S substituting for Co at the Σ3 (112)[1-10] symmetric tilt grain boundary in fluorite CoSi2, 0.96 solutes per nm² of boundary
functional: r²SCAN
d_min(S-Co): 2.22 Å
d_min(S-Si): 2.40 Å
Bader partial charge on the S solute: -1.32 e
grain boundary expansion relative to the clean boundary, measured along the boundary normal: 0.07 Å